Computed values

When the (001) ordered Sn0.5Ge0.5O2 surface [C2/m] (22.3 Å film) is calculated with PBEsol, the calculated VBM–CBM gap is 2.2 eV.

We ran HSEsol on Hg2ZnSTe2 [I-4m2] and found that its calculated VBM–CBM gap is 0.4 eV.

We ran PBEsol on the (110) CrMn2Ga surface [P4/mmm] (8.0 Å film) (remark: doubtful) and found that its calculated VBM–CBM gap is 0.0 eV.

When the (010) Cu5Sb surface [C2/m] (3.7 Å film) is calculated with HSE06, the calculated VBM–CBM gap is 0.0 eV.